{"compound": "Sc5Se4S", "space_group": "R-3m", "method": "r²SCAN", "heat of formation [eV/atom]": -1.9}
{"compound": "spinel MgIn2S4", "method": "r2SCAN+rVV10", "heat of formation [eV/atom]": -1.1}